Simulation summary

At the r2SCAN level, a (211)-oriented surface of In₂Ti₂O₇ [Fd3̄m] (remark: perhaps lowered by a distortion) shows a surface energy of 1.01 J/m².